DFT results

r²SCAN gives HfTa5C5 in C2/m, #12 a density of 14.22 g/cm³, an energy above competing phases of 32 meV/atom, a cohesive energy of 8.42 eV/atom and a states at Fermi level of 0.28 per eV per atom. a search for surface states (r²SCAN) gives Mg3Al2N4 in C2/c, #15 a computed reach of empty surface states into the gap of 1.31 eV, a computed reach of filled surface states into the gap of 0.01 eV and a computed part of the gap that surface states fill of 1.33 eV. r²SCAN gives Li2PtO3 in Fddd (no spin) a formation energy of -1.50 eV/atom. HSE predicts that Zr11VO24 in P1 (remark: the magnetic order is undecided) has a largest atomic moment of 0.74 μB, a magnetisation of 0.03 T and a lead of parallel spins over the best other order of 0.0 meV per magnetic atom.